Simulation summary

With PBE+U, we obtain for KBa2V3O10 (potassium barium vanadium oxide) [P4/mmm] a calculated gap between occupied and unoccupied bands at the sampled k-points (may overestimate the band gap, reported as 0 below 0.1 eV) of 0.42 eV.